First-principles data

## BaPd2Al5 (010) surface [Immm, #71], film 14.6 angstroms in thickness
HSE06 results
WF: 3.33 eV

## Ba4In2O (001) surface [I4_1/amd, #141], film 15.2 angstroms in thickness
HISS results
WF: 2.51 eV

## Au5Cu2 (001) surface [C2/c, #15], film 3.6 angstroms in thickness
r2SCAN results
WF: 4.76 eV

## LaIrGeN, (100)-oriented film, film thickness ~10 Å, plane indexed on the ordered lattice
MS-PBEl results
WF: 3.20 eV

## Ti4TaRu5 [P4/mmm], (110) surface, 4.3 Å film
AM05 results
WF: 4.01 eV

## Ir3Ni (110) surface [P4/mmm, #123], film 7.6 angstroms in thickness
vdW-DF-cx results
WF: 5.32 eV

## ZrTaCoSi2 (100) surface [I-4m2, #119], film 7.5 angstroms in thickness
HSE12s results
remark: doubtful
WF: 4.29 eV

## Sc4Ir2Rh (0001) surface [R-3m, #166], film 7.3 angstroms in thickness
r2SCAN results
WF: 2.78 eV